Simulation summary

According to transition-state theory on rev-vdW-DF2//r2SCAN+rVV10, the reaction HfCl4 → HfCl3* + Cl* at a full inhibitor layer of pinacolborane (bound by HBpin + H* → BC6H12O2* + H2; 3.3 per nm²), less one molecule per cell, on a-HfO2 (6.7 OH/nm²) (1.19 nm² cell, gas at 10 Pa) (remark: not checked against measurements; from a constrained structure, not a true saddle; one patch of a glass that a learned potential made; the top may be a constrained point on the way into the layer; with estimated vibrations) has a log10 of the rate constant of the reaction from the adsorbed state in s⁻¹ (250 °C) of 10.6.